First-principles data

Task: estimate the PBE0-D3(BJ) result for gaseous ZrCp(NMe2)3.
Answer: min. d(Zr-C) (central atom–ligand) 2.529 Å, longest Zr-C bond length, centre to ligand 2.578 Å, min. d(Zr-N) (central atom–ligand) 2.054 Å, longest Zr-N bond length, centre to ligand 2.066 Å, q_IAO of the central Zr 1.36 e and Bader charge of the central Zr atom 2.33 e

Task: estimate the PBE0-D3(BJ) result for gaseous Zr(allyl)Cl3.
Answer: min. d(Zr-C) (central atom–ligand) 2.389 Å, longest Zr-C bond length, centre to ligand 2.470 Å, min. d(Zr-Cl) (central atom–ligand) 2.324 Å, longest Zr-Cl bond length, centre to ligand 2.356 Å, q_IAO of the central Zr 1.29 e and Bader charge of the central Zr atom 2.28 e

Q: What does PBE0-D3(BJ) give for gaseous Zr(MeCp)Br3?
A: The min. d(Zr-C) (central atom–ligand) is 2.473 Å, the longest Zr-C bond length, centre to ligand is 2.494 Å, the central-atom-to-ligand Zr-Br distance is 2.511 Å, the q_IAO of the central Zr is 1.14 e and the Bader charge of the central Zr atom is 2.16 e.

Q: What does PBE0-D3(BJ) give for gaseous ZrCp2(NEt2)2?
A: The min. d(Zr-C) (central atom–ligand) is 2.539 Å, the longest Zr-C bond length, centre to ligand is 2.592 Å, the central-atom-to-ligand Zr-N distance is 2.097 Å, the q_IAO of the central Zr is 1.32 e and the Bader charge of the central Zr atom is 2.23 e.